Computed values

Te(tBu)2 adsorbed on hydroxylated α-Al2O3(0001), with 15.3 bridging OH per nm² (molecular adsorption, coverage 0.73 nm⁻²) was studied in r2SCAN+rVV10, where its shortest nonbonded distance from adsorbate Te to surface H equals 2.83 Å.